Calculated properties

compound; symmetry; system; method; remark; result
β-Si₃N₄; -; Ge substituting for Si neighboring a missing N atom (Ge_{Si}–v_{N}), N site surrounded by 3 Si atoms averaging 1.73 Å away, m_tot(q = +1) = 0 μB, m_tot(q = 0) = 1 μB, q = +1 not in its ground-state configuration; HISS; such barriers missed their lab check, and real ones can be far lower; "activation barrier for capture of an electron at charge +1, Marcus model 0.97 eV; classical hole-capture energy barrier from the crossing of the configuration-coordinate curves, initial charge 0 1.70 eV; Marcus barrier for hole capture in charge state 0 0.73 eV"
hexagonal GaN; -; gallium–nitrogen divacancy (v_{Ga}–v_{N}), spin state with total moment 0 μB for defect charge 0 and 1 μB for defect charge -1; HISS; "a lower electronic state was found; such barriers missed their lab check, and real ones can be far lower"; "activation barrier for capture of an electron at charge 0, Marcus model 0.00 eV; Marcus barrier for hole capture in charge state -1 0.00 eV"
monoclinic HfO2; P21/c; vacancy of Hf, net spin 1 μB at charge -1 and 0 μB at charge -2, in a metastable form at charge -2; DFT (r2SCAN); "one charge is never the lowest (negative U); one vibration describes it poorly; from an extrapolated curve; such barriers missed their lab check, and real ones can be far lower"; activation barrier for capture of an electron at charge -1, Marcus model 0.33 eV
zinc-blende GaAs; -; interstitial Ir (Irᵢ), total magnetization (μB): 2 for q = +1, 1 for q = 0, metastable minimum for q = +1; DD-r2SCAN; "the spin is unsure; other motions may carry the capture; such barriers missed their lab check, and real ones can be far lower"; activation barrier for capture of an electron at charge +1, Marcus model 0.47 eV
c-Si; -; Pt at a substitutional site neighboring Sn at a substitutional site (Pt_{Si}–Sn_{Si}), spin state with total moment 1 μB for defect charge +1 and 0 μB for defect charge 0; DD-r2SCAN; "the spin is unsure; such barriers missed their lab check, and real ones can be far lower"; Marcus barrier for hole capture in charge state 0 0.08 eV
cubic In₂O₃; -; S substituting for O (S_{O}), spin state with total moment 0 μB for defect charge +6 and 1 μB for defect charge +5; DFT (r2SCAN); "it has rearranged away from the named sites; the same atoms are lower as another defect; one charge is never the lowest (negative U); an unsure charge correction; one vibration describes it poorly; from an extrapolated curve; such barriers missed their lab check, and real ones can be far lower"; activation barrier for capture of an electron at charge +6, Marcus model 0.15 eV
alpha-quartz SiO2; P3221; Cd on Si's site, net spin 4 μB at charge +2 and 3 μB at charge +1, in a metastable form at charge +1; DFT (r2SCAN); "the same atoms are lower as another defect; the spin is unsure; one charge would lose its carrier to a band; from an extrapolated curve; such barriers missed their lab check, and real ones can be far lower"; Marcus barrier for hole capture in charge state +1 0.64 eV
HfSiO4; I41/amd; vacancy of O, net spin 0 μB at charge +2 and 1 μB at charge +1; HISS; "one charge is never the lowest (negative U); other motions may carry the capture; one vibration describes it poorly; such barriers missed their lab check, and real ones can be far lower"; activation barrier for capture of an electron at charge +2, Marcus model 0.17 eV